At the DFT (r2SCAN) level, the (100) surface of CsAg3S2 in C2/m (21.9 Å film) shows a mean NN distance of 2.661 Å, a separation of the film's two opposite outermost atomic planes of 22.35 Å and a minimum interatomic distance of 2.312 Å.
At the DFT (PBE) level, the (001) surface of Ni3Sn4 in C2/m (15.3 Å film) shows a mean NN distance of 2.586 Å, a separation of the film's two opposite outermost atomic planes of 13.37 Å and a minimum interatomic distance of 2.494 Å.
At the DFT (PBEsol) level, the (001) surface of SrCaSi in Pnma, orthorhombic (film 4.5 angstroms in thickness) shows a mean NN distance of 2.944 Å, a separation of the film's two opposite outermost atomic planes of 2.701 Å and a minimum interatomic distance of 2.895 Å.
According to DFT (PBEsol), the (100) surface of CoNi₆ in C2/m, monoclinic (film 9.9 angstroms in thickness) has a mean NN distance of 2.400 Å, a separation of the film's two opposite outermost atomic planes of 8.965 Å and a minimum interatomic distance of 2.353 Å.